Simulation summary

| Crystal | Case | Theory | Remark | Result |
|---|---|---|---|---|
| InGaZnO4 in the amorphous phase | O atom (bonded to 1 In, 1 Ga and 1 Zn; 3.03 Å from the defect) at an O vacancy (charge 0; the missing O was bonded to 2 In, 1 Ga and 1 Zn; nearest metals In at 2.1 Å, Zn at 2.2 Å, In at 2.3 Å, Ga at 2.4 Å and Zn at 3.3 Å) | HSE06 on r²SCAN geometries | such values missed their lab check; a learned potential made the glass | oxygen-17 quadrupolar coupling C_Q 4.71 MHz |
| methylated amorphous SiO2 (a model of SiOCH), with 2.8 Si-CH3 and 1.4 OH per nm² | trichloro(cyclopentadienyl)hafnium adsorbed, 1.45 nm² cell | r²SCAN+rVV10 | not checked against measurements; one patch of a glass that a learned potential made; the slab may have a lower form | energy of molecular adsorption, with negative values meaning bound -0.79 eV |